Calculated properties

At the HSE level, MoPt(101) surface (P4/mmm, No. 123) (11.3-Å-thick slab) shows a calculated band gap of 0.00 eV.

According to LDA, the neutral H interstitial in WSTe (P-6m2, No. 187) (24-atom supercell) (remark: doubtful) has a net spin moment of the cell of 0.011 μB and a largest spin moment on one atom of 0.002 μB.